First-principles data

W3Sn in Pm-3n, No. 223 by r2SCAN → DOS near EF (about ±0.2 eV) 0.511 states/eV per atom, shear modulus (VRH average) 119.9 GPa, aggregate Young's modulus Y (VRH) 311.9 GPa, elastic modulus C11 487.4 GPa, elastic modulus C12 148.1 GPa, elastic modulus C44 94.75 GPa
MoW5Ir4Ni2 in Cm by LDA → DOS near EF (about ±0.4 eV) 0.761 states/eV per atom
Ba5Bi2OSe in P4/mmm, No. 123 by MS-B86bl → calculated smallest direct gap 0.731 eV
Ni3AuCu2 in P6/mmm, No. 191 by PBEsol → DOS near EF (about ±0.2 eV) 1.046 states/eV per atom, spin polarization around the Fermi energy -44.42 %, highest spin magnetic moment among all atomic sites 0.330 Bohr magnetons
In2GaTe2S in P4mm, at 4 GPa by TM → DOS near EF (about ±0.2 eV) 0.400 states/eV per atom
antifluorite Mg2Ge in Fm-3m, No. 225, +2% axial strain in the [001] direction by SevenNet-0 (machine-learned potential) → V/N 22.2 Å3/atom
Cs3RbIr2Cl2Br10 in Pmm2, No. 25, under 8 GPa by r2SCAN → longest Cs bond length in the first coordination shell 3.482 Å, relative volume variation -23.12 %
CaRuPb2O6 in R-3, +4.5% uniaxial strain along [1-100], other dimensions held by HSE06 → DOS near EF (about ±0.2 eV) 0.181 states/eV per atom, spin polarization around the Fermi energy 99.74 %, highest spin magnetic moment among all atomic sites 1.539 Bohr magnetons